L12 TiAl3 was studied in HSE06, where its DOS within ~0.2 eV of E_F equals 0.459 states/eV per atom and its average band velocity magnitude at E_F equals 6.253 10⁵ m/s.